Calculated properties

* AgInTe2 (silver indium telluride) (space group I-42d): r2SCAN calculated V(dE_g/dV) -2.27 eV, pressure derivative of the band gap 54.5 meV per GPa, calculated volume deformation potential of the minimum direct band gap -2.27 eV
* Th2Al (space group I4/mcm): r2SCAN compression modulus 69 GPa
* MgCdSn2P4 (space group I-4): HSE06+D3 mean atomic volume 24.2 Å³/atom
* Mg8Hg3ZnS12 (space group P1), (-314)-oriented surface: r2SCAN surface energy γ 0.55 J m-2